cyclo[C(CH2CH3)CH2CH2CH2CHCH] adsorbed on Ru(0001) was studied in rev-vdW-DF2 (remark: this method missed its lab check), where its formation energy w.r.t. CH$_{4}$(g) + H$_{2}$(g) equals 4.76 eV.